First-principles data

amorphous InGaZnO4 of low density (4.75 g/cm³), O atom (bonded to 1 In and 3 Zn at 1.90 to 2.27 Å), defect-free, quenched sample 5
functional: r2SCAN with semicore states
remark: such values missed their lab check; a learned potential made the glass
oxygen-17 quadrupolar coupling C_Q: -1.26 MHz

zinc telluride, carbon-on-tellurium substitution
functional: DD-RSH-CAM
remark: spin-orbit coupling matters here, and is left out
(0/-1) defect level above the top of the valence band: 0.11 eV
(0/-1) defect level below the bottom of the conduction band: 2.69 eV
(-1/-2) defect level above the top of the valence band: 0.74 eV
(-1/-2) defect level below the bottom of the conduction band: 2.07 eV

α-quartz silicon dioxide, arsenic-on-silicon substitution, charge 0, spin 1/2, about C2 symmetry, nucleus: Si with 4 O at 1.61 to 1.62 Å, 3.09 Å from the atom with the most spin, mean of 2 alike
functional: DD-PBE0 on HSE06 geometries
remark: this charge is never the stable one; the isotropic part lacks core polarization
²⁹Si isotropic hyperfine coupling constant: 5.85 MHz
anisotropic ²⁹Si hyperfine constant b (A∥ = a + 2b): -1.51 MHz

slab model of the monoclinic HfO2 (111) surface (P21/c, free-standing, 3 cation layers), surface oxygen replaced by fluorine (2 F per O), 4 O exchanged per side per 49 Å²
functional: one-shot HSE06 on r2SCAN+rVV10 orbitals and geometries
remark: not checked against measurements
E_surf (mean of both faces, relative to the crystal and free HF and H2O at 0 K): -0.65 J/m^2
formation energy relative to bulk monoclinic P21/c and gas-phase HF and H2O at 0 K: -328.5 meV per cation
substitution energy per O replaced with 2 F, relative to the clean slab, with HF as reactant and H2O as by-product (negative if exothermic): -1.504 eV
IP − IP_bare (each from the bulk valence band edge and averaged over both faces): 2.37 eV

Si(100)-(2×1):H with H–Si–Si–H dimers, Co atom (in C3CoNO4; bonded to 3 C and N) of reacted Co(CO)3(NO) (inserted into a surface Si-Si bond), surface concentration Γ = 0.85 nm⁻²
functional: r2SCAN ΔSCF on r2SCAN+rVV10 geometries
remark: its lab check passed, but had no case like this; its calibration, in a metal, may not carry over; other products may be lower; less sure, as electrons probably drifted into a level that the hole pulls down; less sure for a transition metal in a compound
E_B(Co 2p3/2) (adsorbate-free surface E_vac = 0, calibrated to one experimental line): 785.30 eV

bare Ru(0001) surface, reaction Ru(chd)(CO)3 → Ru(chd)(CO)2* + CO* (Ru(chd)(CO)3 = tricarbonyl(1,3-cyclohexadiene)ruthenium) at a full inhibitor layer of butanethiol (bound by BuSH → C4H9S* + ½ H2; 5.7 per nm²), less one molecule per cell,, in-plane cell area 1.57 nm²
functional: optB88-vdW//r2SCAN+rVV10
remark: not checked against measurements; other bonds change too; the inhibitors move aside, over an unknown barrier; the top may be a constrained point on the way into the layer
E_TS − E(separated reactants): 0.86 eV
E_TS(inhibited) − E_TS(uninhibited), each at its best site: 4.08 eV

alpha-trisilicon tetranitride, oxygen interstitial defect
functional: r²SCAN
oxygen Bader net charge at a total defect charge of +1: -0.39 e
oxygen Bader net charge at a total defect charge of 0: -0.73 e
oxygen Bader net charge at a total defect charge of -2: -1.65 e

surface reaction BHN(C(CH3)(NCH3))(CH3)(ads) → BN(C(CH3)(NCH3))(CH3)(ads) + H(ads) on Cu(111)
functional: rev-vdW-DF2
remark: not checked against measurements
reaction energy E_rxn, non-interacting separate adsorbates: -0.01 eV

amorphous In-Zn oxide (In:Zn = 1:1), In atom (bonded to 6 O; 3.42 Å from the defect) at an O vacancy (charge 0; the missing O was bonded to 2 In and 1 Zn; nearest metals Zn at 1.7 Å, In at 1.7 Å, In at 2.1 Å, In at 3.2 Å and In at 3.4 Å)
functional: LAK on r2SCAN geometries
remark: such values missed their lab check, which had only other elements; a learned potential made the glass
C_Q(¹¹⁵In): 179 MHz

alpha-aluminium oxide (R-3c), selenium-on-oxygen substitution, N↑ − N↓ equivalent to 1 μB at q = +1 and 0 μB at q = 0
functional: HSE06
remark: one charge is never the lowest (negative U); such barriers missed their lab check, and real ones can be far lower
hole capture barrier E_b (classical, CCD, initial charge state q = 0): 0.38 eV
non-radiative hole-capture barrier by Marcus theory, starting from charge state 0: 0.29 eV

the reaction SiFCH3* → CH3* + SiF* on Ni/Si-terminated NiSi(111)
functional: optB88-vdW//rev-vdW-DF2
remark: the same calculation in rev-vdW-DF2 missed its lab check
reaction barrier measured from the adsorbed reactant: 1.10 eV

magnesia, rhenium-on-magnesium substitution
functional: DD-RSH-CAM
ZPL energy for hole capture by the +1 charge state: 5.02 eV
relaxation energy for hole capture in charge state +1: 1.29 eV
⟨ħω⟩ (h⁺ capture, initial q = +1): 81 meV
HR factor S, lower limit (h⁺ capture, charge state +1): 16.0
classical energy barrier for hole capture by multiphonon emission at charge +1: 2.70 eV
E_em (radiative h⁺ capture, initial charge +1): 3.73 eV